Compound	Space group	Case	Functional	Remark	Result
GaIn2S3	No. 71	(001) biaxial strain, ε = +0.75%	PET-OMat-S (machine-learned potential)	-	cell volume per atom 22 Å³ per atom
Al7Pt	No. 47	-	MACE-MPA-0 (machine-learned potential)	without LO-TO splitting	highest Γ-point phonon frequency 321 cm^-1
WVC2	No. 25	-	PET-MAD-S 1.6 (machine-learned potential)	without LO-TO splitting	highest Γ-point phonon frequency 619 cm^-1
In2GaAlAs4	P-42m	-	GGA-PBE	-	elastic modulus C44 38.71 GPa; Poisson's ratio (Hill) 0.253; calculated Vickers hardness (empirical relation) 4.554 GPa; vL (polycrystal) 4.310 km/s; polycrystalline transverse sound velocity 2.478 km/s; ΘD (elastic) 275.0 K